crystal; symmetry; case; theory; remark; result
m-O2Zr; -; nearest-neighbor F_O–Ti_Zr pair, charge -1, spin 1, on the O site with 3 Zr at a mean 2.09 Å, about C1 symmetry, nucleus: O with 3 Zr at 2.12 to 2.18 Å and 1 Ti at 2.27 Å, 2.27 Å from the atom with the most spin; r2SCAN on HSE06 geometries; the sign means little, as η is near 1; electric quadrupole interaction constant eQV_zz/h of O-17 0.39 MHz
alpha-Al2O3; R-3c; Ge on Al's site next to Hf on Al's site, charge -1, spin 1/2, about C3 symmetry, nucleus: O with 4 Al at 1.81 to 2.02 Å, 4.2 Å from the atom with the most spin, mean of 3 alike; r2SCAN on HSE06 geometries; the sign means little, as η is near 1; electric quadrupole interaction constant eQV_zz/h of O-17 2.05 MHz
monoclinic HfO2; -; nearest-neighbor Zr_Hf–O_i pair, charge -1, spin 1/2, about C1 symmetry, nucleus: O with 3 Hf at 2.05 to 2.10 Å, 4.44 Å from the atom with the most spin; r2SCAN on HSE06 geometries; this charge is never the stable one; "electric quadrupole interaction constant eQV_zz/h of O-17 -0.68 MHz; net spin within the atom's Voronoi cell 0.021 electrons"
β-Ga2O3; C2/m; nearest-neighbor Hf_Ga–Li_Ga pair, charge 0, spin 1/2, on the Ga site with 6 O at a mean 2.00 Å and the Ga site with 6 O at a mean 2.00 Å, about C1 symmetry, nucleus: O with 2 Ga at 1.80 to 1.81 Å and 1 Li at 1.98 Å, 2.91 Å from the atom with the most spin; r2SCAN on HSE06 geometries; -; "electric quadrupole interaction constant eQV_zz/h of O-17 4.98 MHz; net spin within the atom's Voronoi cell 0.075 electrons"